Simulation summary

HSE06 run on a Si dangling bond (backed by three N) with As in place of the Si near the interface of SiO2 on Si3N4, 6.8 Å into the amorphous Si3N4 from interface 1 (remark: one site in one model; a metastable level; the glass itself may hold the carrier; this method missed its lab check) finished: +2/+1 CTL referenced to the VBM of amorphous Si3N4 = 0.87 eV, +1/0 CTL referenced to the VBM of amorphous Si3N4 = 0.16 eV
LAK on r2SCAN geometries run on amorphous In-Zn oxide (In:Zn = 1:1), O atom (bonded to 4 In; 3.18 Å from the defect) at interstitial H (charge -1; as H on metal; nearest metals In at 1.8 Å, In at 2.7 Å, Zn at 2.9 Å, In at 2.9 Å and Zn at 3.5 Å) (remark: such values missed their lab check; a learned potential made the glass; the structure isn't a minimum in HSE06; usually not the lowest form at this charge) finished: C_Q(¹⁷O) = 1.99 MHz
PBEsol on rescaled r2SCAN geometries run on hafnium metal in P63/mmc, vacancy-trapped chlorine, Cl next to 5 Hf, including the vacancy's formation, Cl taken from HCl with release of H2 (remark: not checked against measurements) finished: heat of solution without zero-point correction = 1.49 eV, solution energy including r2SCAN zero-point energy = 1.49 eV
ωB97M-V/SMD//B3LYP-D4 run on the second intermediate in the aqueous cleavage of the Sn-O bond of Sn(OH)3-OSn(OH)3 (a cluster model of SnO2) by HF2⁻, 4 further explicit waters, etchant at 1 mol/L, a path on which the metal first binds the new group; at this point: with the bond whole and a new group other than water on the metal finished: Wiberg index of the scissile Sn–O bond to the leaving group = 0.37, partial charge on the central Sn from IAO population analysis = 2.01 e, IAO charge on the leaving O = -0.86 e
r2SCAN+rVV10 run on non-crystalline Si4O5N2, one H2O molecule, at one cell's bottleneck, in a ring of 7 Si, 3 N and 4 O atoms, centred 2.07 Å from the nearest atom of the undisturbed glass, closest contact H to O 1.73 Å (remark: a learned potential made the glass; for the intact gas, which may also react with the glass; a lower path may be missing) finished: diffusion jump length λ = 2.6 angstrom, largest net host-atom displacement for the hop across the barrier = 0.6 angstrom, diffusion barrier of that individual hop from its less stable site, with coarser settings = 0.39 eV, energy barrier for that single jump from its lower-energy side at coarser settings = 1.42 eV
r²SCAN run on wurtzite aluminium nitride in P63mc, Al_i, charge -1, C1 symmetry, atom: the defect's Al, with 2 N and 5 Al as neighbours (remark: the structure may be metastable in r2SCAN; the structure changed as it relaxed) finished: single-atom spring constant k_max along the stiffest direction with all other atoms clamped = 34.3 eV/Å², intermediate principal value of the onsite force-constant tensor Φii (all other atoms clamped) = 10.5 eV/Å², lowest eigenvalue of the single-atom Hessian (all other atoms frozen) = 8.53 eV/Å²
r2SCAN+rVV10 run on slab model of the orthorhombic Pca21 Hf0.5Zr0.5O2 (010) surface (free-standing, 5 cation layers), polar axis c, Hf and Zr in alternate planes, bare (remark: not checked against measurements; it may have no barrier to the lower form; only metastable) finished: ⟨M–O⟩ bond length of 4-coordinated O at the higher-vacuum-level termination = 2.26 angstrom, mean Bader charge qB of oxygen with 4 cation neighbours at the face where the vacuum level is higher = -1.35 e
binary-encounter-Bethe (BEB) theory on G0W0 levels//ωB97X-D3(BJ) run on gaseous [MgBr2]2, name: magnesium dibromide dimer (remark: not checked against measurements) finished: total cross section for ionization by electron impact at 100 eV = 19.4 Å², total cross section for ionization by electron impact at 200 eV = 14.2 Å², total cross section for ionization by electron impact at 500 eV = 7.85 Å², total cross section for ionization by electron impact at 1000 eV = 4.63 Å²
r2SCAN on HSE06 geometries run on rutile germanium oxide, Rh_Ge, charge 0, spin 1/2, about D2h symmetry, nucleus: Ge with 6 O at 1.88 to 1.91 Å, 3.44 Å from the atom with the most spin, mean of 4 alike finished: CQ(⁷³Ge) = 14.4 MHz, spin density integrated over the atom's Voronoi cell = 0.000 electrons
r2SCAN+rVV10 run on Si DB backed by three Si atoms near the Si(001)/HfSiO4 interface, 0.6 Å into the Si from interface 1, the upper (001) face of Si against HfSiO4, total charge 0, reaction: Si• + H2S → Si-SH + H (remark: one path at one site in one model; a route with other bond changes is lower; the released atom ends up bonded, not free; an end point may not be fully relaxed; more than one step, with one saddle converged; the path dips below its start; not checked against measurements) finished: forward activation energy = 0.57 eV
HISS run on C on Si's site near the interface of SiO2 on the polar faces of 4H-SiC (model 3), 6.4 Å into the 4H-SiC from interface 2, the C face, (000-1), of 4H-SiC against SiO2, at a site bonded to 4 C (remark: one site in one model; shallow levels aren't counted) finished: most stable charge state from the VBM to the CBM of 4H-SiC = 0.00 e
HSE06 run on HfO2 in Pca21, Sr on Hf's site, net spin 2 μB at charge +2 and 1 μB at charge +1, in a metastable form at charge +1 (remark: the same atoms are lower as another defect; such values missed their lab check) finished: effective phonon energy at charge +2, +2/+1 configuration coordinate = 28 meV, Franck–Condon relaxation energy in charge state +1 after a vertical transition from charge state +2 = 1.44 eV, electron–phonon coupling strength (Huang–Rhys factor) in charge state +1, from the geometry of charge state +2 = 42, effective phonon energy at charge +1, +2/+1 configuration coordinate = 30 meV, photoluminescence linewidth at 0 K for recombination of a conduction-band electron with the defect in charge state +2 = 0.55 eV
ωB97M-V/SMD//B3LYP-D4 run on aqueous GaCl2(H2O)-NHGa(OH)2(H2O) + OH⁻ reaction (Ga–N cleavage, GaN cluster model), 3 further explicit waters, etchant at 1 mol/L, hydrolysis (remark: this method missed its lab check; includes the metal's uptake of water; the metal may hold too few waters; forms with a further bridge, which can be much lower, were left out) finished: electronic energy of the reactant complex relative to the isolated reactants = -141.8 kJ/mol, relative electronic energy of the Ga–N cleavage transition state (separated reactants as zero) = -84.1 kJ/mol, Eel(product complex) − Eel(separated reactants) = -152.2 kJ/mol
HSE06 ΔSCF run on model 3 of the SiO2/Si(001) interface, O atom (bonded to 2 Si at 1.61 to 1.62 Å with an angle of 155°; 4.2 Å from the defect's centre; 0.3 Å into the amorphous SiO2 from the interface) at a Si vacancy with added 4 H (charge 0; 3.4 Å into the Si from the interface) in a stack (remark: atoms' shifts narrowly missed their lab check; one small model of the interface) finished: O 1s binding energy shift relative to the average inside the defect-free amorphous SiO2 = -0.97 eV
HSE06 run on a-In-Sn-Zn-O (In:Sn:Zn = 1:1:1) containing an H_i defect, 150-atom sample no. 3 (remark: a learned potential made the glass; the activation energy is too high, to judge by measurements on In-Ga-Zn oxides) finished: long-range migration enthalpy Em from the ground-state site, q = +1 = 1.09 eV
binary-encounter-Bethe (BEB) theory on G0W0 levels//ωB97X-D3(BJ) run on gaseous HfMe, name: methylhafnium (remark: not checked against measurements) finished: peak electron-impact TICS = 10.8 Å², electron kinetic energy at the ionisation cross-section peak (E_peak) = 52 eV
LAK on r2SCAN geometries run on a-InGaO (In:Ga = 1:2), O atom (bonded to 2 In and 1 Ga; 3.10 Å from the defect) at an O vacancy with one H 3.4 Å away (charge +1; as H on metal; the missing O was bonded to 1 In and 3 Ga; the metals nearest to the vacant site are Ga at 1.8 Å, Ga at 2.0 Å, Ga at 2.2 Å, In at 2.7 Å and Ga at 3.3 Å) (remark: such values missed their lab check; a learned potential made the glass) finished: C_Q(¹⁷O) = 3.46 MHz
r²SCAN run on amorphous In-Ga-Zn oxide (In:Ga:Zn = 1:3:6), Ga atom (with a share of the trapped electrons; neighbours O at 1.84, 1.87 and 1.90 Å; nearest metal In at 2.63 Å; 1.93 Å from the defect) at an O vacancy (charge 0; the missing O was bonded to 1 In, 1 Ga and 2 Zn; nearest metals In at 1.6 Å, Ga at 1.9 Å, Zn at 2.1 Å, Zn at 2.1 Å and Zn at 3.5 Å) (remark: such values missed their lab check; a learned potential made the glass) finished: quadrupole interaction constant C_Q of the ⁷¹Ga nucleus = 14.7 MHz, quadrupole asymmetry parameter η = 0.66
RPBE on rescaled r2SCAN geometries run on titanium in P63/mmc, substrate-free layer, 0.46 nm thick, parallel to the (0001) plane, 2 atomic layers (remark: this method missed its lab check on elements' work functions) finished: Φ = 3.93 eV
PBEsol ΔSCF on r2SCAN+rVV10 geometries run on amorphous InGaZnO4 surface with OH at an areal density of 6.9 nm⁻², N atom (in C8H18N2W; bonded to C and W, and to Ga of the surface) of the adsorbed product of the step O-H* + O-W(NtBu)2(NMe2)* → (O)2W(NtBu)2* + HNMe2 (earlier: W(NtBu)2(NMe2)2 binds at O-H and loses NMe2 as HNMe2), coverage 0.86 per nm² (remark: its lab check passed, but had no case like this; one small patch, and a learned potential made the glass; the surface is metastable, as it has a lower form; the product may have lower forms) finished: N 1s core ionization energy (relative to the vacuum level of the surface with no adsorbate, calibrated using one experimental peak) = 402.52 eV
rev-vdW-DF2//r2SCAN+rVV10 run on clean InN(0001)-(2×2) with In adatoms, reaction Zn(C2H5)2(g) → ZnC2H5* + C2H5* (dissociative adsorption; ZnC2H5 goes to the In rest atom and C2H5 to the In adatom) at an adatom and the nearest rest atom (bare In and bare In), 1.30 nm² cell (remark: not checked against measurements; an electron probably moves on adsorption; its electronic state is in doubt; the surface has already gained unpaired spins) finished: adsorption energy of the reactant before it reacts (negative values mean binding) = -0.87 eV
optB88-vdW//rev-vdW-DF2 run on IrCp(CO)2 adsorbed on Ir(211) precovered with 7.7 CO per nm², 1.82 nm² cell (remark: the same calculation in rev-vdW-DF2 missed its lab check on clean surfaces; an adsorbate's ring lies on the surface, and has nearly left its metal; an adsorbed state may be short-lived; a pose with a barely broken bond is lower; it may split as it lands) finished: change in adsorption energy relative to the clean surface (positive = weaker binding) = 1.90 eV
PBEsol ΔSCF on r2SCAN+rVV10 geometries run on Si0.5Ge0.5(100)-(2×1), with one Cl on each dimer atom, Zn atom (in C2H5Zn; bonded to C, and to 2 Cl of the surface) of reacted ZnEt2 (split into C2H5ClZn (with Cl from the slab, on Cl) and C2H5 (on Ge)), coverage 0.82 per nm² (remark: not checked against measurements; one random arrangement of the alloy; other products may be lower) finished: Zn 2p3/2 XPS shift relative to Zn bonded to 2 C in diethylzinc vapor = -0.55 eV
r2SCAN+rVV10 run on lone lead atom on a free-standing one-layer 1T-HfS2 membrane with one missing S atom in the top face, where it lands from below finished: q_Bader(Pb) = 0.79 e, shortest Pb–S distance d_min = 2.70 angstrom, shortest Pb–Hf distance d_min = 3.10 angstrom
DD-PBE0 on HSE06 geometries run on diamond-cubic Ge in Fd-3m, vacancy of Ge next to interstitial H, at the measured lattice, charge -2, spin 1/2, about Cs symmetry, nucleus: Ge with 4 Ge at 2.46 to 2.52 Å, 4.47 Å from the atom with the most spin, mean of 2 alike (remark: probably depends on the cell's size; sensitive to the k-mesh; the isotropic part lacks core polarization) finished: isotropic ⁷³Ge hyperfine constant = -5.10 MHz, b(⁷³Ge) (hyperfine tensor with A∥ = a + 2b) = -0.80 MHz
r2SCAN+rVV10 with PBEsol's Born charges and ε∞ run on rutile TiO2 with 1 Sr for Ti and 1 O vacancy in 12 formula units, lowest arrangement found, stress-free, space group P1, the ideal rutile cell's axes a ≤ b, single domain at 0 K and fixed strain (remark: this method missed its lab check; the rutile cell is probably only metastable; the rutile cell is partly reconstructed; the rutile cell can't hold a distortion that may lower it; the cell is polar, so this may be a frozen ferroelectric's response; undoped rutile TiO2 comes out much too soft) finished: lowest principal static dielectric constant = 55.5, middle eigenvalue of the static dielectric tensor = 60.6, largest principal static dielectric constant = 68.7
G0W0@ωB97X-D3(BJ)//ωB97X-D3(BJ) run on gaseous GeF4(py), name: tetrafluoro(pyridine)germanium finished: vertical ionization energy from occupied level 1 (counted from the HOMO, degenerate levels as one) = 10.9 eV, vertical ionization energy from occupied level 2 (counted from the HOMO, degenerate levels as one) = 11.8 eV, vertical ionization energy from occupied level 3 (counted from the HOMO, degenerate levels as one) = 12.5 eV, vertical ionization energy from occupied level 4 (counted from the HOMO, degenerate levels as one) = 13.7 eV, vertical ionization energy from occupied level 5 (counted from the HOMO, degenerate levels as one) = 14.2 eV, vertical ionization energy from occupied level 6 (counted from the HOMO, degenerate levels as one) = 14.4 eV
optB88-vdW//rev-vdW-DF2 run on reaction Co(tmeda)Cl* + AlH3Cl* → CoH(tmeda)Cl* + AlH2Cl* on Al/Co-terminated CoAl(110), tmeda: tetramethylethylenediamine (remark: this method puts whole depositions too far uphill; the program warned about an electronic state) finished: surface reaction energy ΔE, each adsorbate in its own cell = -0.73 eV
finite-field PBEsol run on (101) surface of α-cristobalite SiO2 with 4.9 Q³ silanols/nm², those unreacted O-H bonds that were held in place (1 per cell) around the step Hf-O-H* + TiCl4 → Hf-O-TiCl3* + HCl (earlier: HfCl4 binds at O-H and loses Cl as HCl, then H2O replaces the grafted group's Cl with OH, releasing HCl (three times)), 1.6 nm² cell (remark: not checked against measurements; each bond is taken as a local mode) finished: total IR absorption intensity of these bonds' stretches in the step's initial state (E-field along the surface normal) = 9 km/mol
r2SCAN with a full core hole run on amorphous In-Ga oxide (In:Ga = 3:1), O atom (neighbours Ga at 1.84 Å (which has 4 O), In at 2.16 Å (6 O), In at 2.18 Å (6 O), In at 2.52 Å (6 O)), defect-free, quenched sample 5, 1 eV broadening, energy scale calibrated to ZnO's measured peak (remark: such values missed their lab check; a learned potential made the glass) finished: onset energy of the oxygen K-edge NEXAFS spectrum at the 0.25 Mb level = 532.21 eV, centroid energy of the O K-edge absorption spectrum between 528 and 548 eV = 538.27 eV, E_peak (O K-edge XAS, peak 1 of 3) = 534.0 eV, hν at the 2nd of 3 O K-edge absorption maxima = 538.2 eV, position of the 3rd of 3 oxygen K-edge X-ray absorption peaks = 541.8 eV
r2SCAN+rVV10//rev-vdW-DF2 run on AlCl3 adsorbed on Al/Rh-terminated RhAl(110) precovered with 3.0 PF3 per nm², 1.01 nm² cell (remark: the same calculation in rev-vdW-DF2 missed its lab check on clean surfaces) finished: energy of adsorption (negative = exothermic) = -2.17 eV
r2SCAN+rVV10 run on FE Hf0.5Zr0.5O2(111) (Pca2_1) between (111)-oriented platinum plates with no voltage across them, 6 cation planes thick, ordered alloy, fcc Pt strained to fit the film, abrupt single-domain model, polarization counted from cubic fluorite, polarized from bottom to top, with one O vacancy just above cation plane 5 from the bottom (by its place in the cubic fluorite), on a site that is threefold in the bulk, one per 45 Å², neutral cell, planes counted from the interface that the polarization points away from (remark: not checked against measurements; an electrode reconstructed; the vacancy moved to another sort of site, and these values are for that one) finished: change in band position relative to the Fermi level in cation plane 1 on introducing the defect = -0.08 eV, change in band position relative to the Fermi level in cation plane 2 on introducing the defect = -0.10 eV, change in band position relative to the Fermi level in cation plane 3 on introducing the defect = -0.15 eV, change in band position relative to the Fermi level in cation plane 4 on introducing the defect = -0.20 eV, change in band position relative to the Fermi level in cation plane 5 on introducing the defect = -0.31 eV, change in band position relative to the Fermi level in cation plane 6 on introducing the defect = -0.22 eV